Computed values

When Ge2Au2Te5 (P3m1) (P3m1 order with 43% unlike pairs) is calculated with DFT (PBE) (remark: doubtful: it includes the strain energy of another functional's geometry), the total energy minus that of the P-3m1 configuration in which 29% of pairs are unlike is 9.291 meV per atom.